{"compound": "gaseous SiF(NMe2)", "system": "name: (dimethylamido)fluorosilicon", "method": "binary-encounter-Bethe (BEB) theory on Hartree-Fock orbitals with an ωB97M-V threshold", "remark": "this method missed its lab check", "σ_max (total electron-impact ionization) [Å²]": 11.1}
{"compound": "gaseous Cu(vtms)", "system": "name: (vinyltrimethylsilane)copper", "method": "binary-encounter-Bethe (BEB) theory on G0W0 levels//ωB97X-D3(BJ)", "remark": "not checked against measurements", "σ_max (total electron-impact ionization) [Å²]": 23.2, "energy of the electron-impact ionisation cross-section maximum [eV]": 72}
{"compound": "gaseous GaF3(thf)", "system": "name: trifluoro(tetrahydrofuran)gallium", "method": "binary-encounter-Bethe (BEB) theory on Hartree-Fock orbitals with an ωB97M-V threshold", "remark": "this method missed its lab check", "σ_max (total electron-impact ionization) [Å²]": 15.2}
{"compound": "gaseous SnCl3(StBu)", "system": "name: (tert-butanethiolato)trichlorotin", "method": "binary-encounter-Bethe (BEB) theory on G0W0 levels//ωB97X-D3(BJ)", "remark": "this method missed its lab check", "σ_max (total electron-impact ionization) [Å²]": 28.7}